Computed values

According to DFT (r2SCAN), In5Te (Cm, monoclinic) has an imaginary dielectric function ε2 (interband only) at 0.5 eV of 91, an imaginary dielectric function ε2 (interband only) at 0.75 eV of 75, an imaginary dielectric function ε2 (interband only) at 1 eV of 65, an imaginary dielectric function ε2 (interband only) at 1.25 eV of 51, an imaginary dielectric function ε2 (interband only) at 1.5 eV of 39 and an imaginary dielectric function ε2 (interband only) at 2 eV of 23.

At the DFT (r2SCAN) level, Ca2Au3Sn2 (R-3m, rhombohedral) shows an imaginary dielectric function ε2 (interband only) at 0.5 eV of 53, an imaginary dielectric function ε2 (interband only) at 0.75 eV of 43, an imaginary dielectric function ε2 (interband only) at 1 eV of 36, an imaginary dielectric function ε2 (interband only) at 1.25 eV of 27, an imaginary dielectric function ε2 (interband only) at 1.5 eV of 26 and an imaginary dielectric function ε2 (interband only) at 2 eV of 22.